NaBaSF (space group P4/nmm, No. 129), under uniaxial strain of +1.2% in the [001] direction; GGA-PBEsol; total energy per atom referenced to zero strain: 0.426 meV per atom; uniaxial stress σ (positive in tension): 0.526 GPa
Ag2GaBO4 (space group I-4, No. 82), under biaxial strain of +1.5% in the (001) plane; r²SCAN; total energy per atom referenced to zero strain: 1.792 meV per atom; half-trace of the in-plane stress tensor (compression negative): 1.657 GPa
LuScAs2O8 (space group I-4m2, No. 119), applied [001]–[100] shear of +1.5%; PET-MAD-S 1.6 (machine-learned potential); total energy per atom referenced to zero strain: 0.662 meV per atom; shear stress σ_s: 1.174 GPa
InAlGa2TeSe3 (space group Cm), +0.8% biaxial strain in the (100) plane; LDA; total energy per atom referenced to zero strain: 0.997 meV per atom; half-trace of the in-plane stress tensor (compression negative): 0.744 GPa
KInS (space group P21/m, No. 11), under biaxial strain of +1% in the (001) plane; r2SCAN+SOC; total energy per atom referenced to zero strain: 0.449 meV per atom; half-trace of the in-plane stress tensor (compression negative): 0.234 GPa
ZrPd2O6 (space group P-31m, No. 162), +1% strain along the [1-100] axis, no transverse cell relaxation; SevenNet-l3i5 (machine-learned potential); total energy per atom referenced to zero strain: 1.132 meV per atom; uniaxial stress σ (positive in tension): 3.050 GPa
α-Ga2O3 (space group R-3c), +4.5% uniaxial strain along [1-100], other dimensions held; GGA-PBEsol; total energy per atom referenced to zero strain: 21.26 meV per atom; uniaxial stress σ (positive in tension): 14.74 GPa
Al6P3AsSb2 (space group P3m1), +1% uniaxial strain along [0001], other dimensions held; r²SCAN; total energy per atom referenced to zero strain: 1.164 meV per atom; uniaxial stress σ (positive in tension): 1.566 GPa
BeTe (space group F-43m, No. 216), under uniaxial strain of -1% in the [001] direction; vdW-DF3-opt2; total energy per atom referenced to zero strain: 0.692 meV per atom; uniaxial stress σ (positive in tension): -0.775 GPa
D03 Fe3Al, under biaxial strain of +3.6% in the (111) plane; MEAM (force field); total energy per atom referenced to zero strain: 29.05 meV per atom; half-trace of the in-plane stress tensor (compression negative): 10.15 GPa
AgC2N3 (space group Pnma), +2% biaxial strain in the (001) plane, other dimensions held; GGA-PBEsol; total energy per atom referenced to zero strain: 0.623 meV per atom; half-trace of the in-plane stress tensor (compression negative): 0.255 GPa
Pt2Cu3 (space group R-3m), +1.2% biaxial strain in the (0001) plane; MEAM (force field); total energy per atom referenced to zero strain: 3.431 meV per atom; half-trace of the in-plane stress tensor (compression negative): 3.296 GPa